TiHfS4 (space group P-3m1), (0001) in-plane biaxial strain of +1% / PBE+D3(BJ) / strain normal to the (0001) plane -0.384 %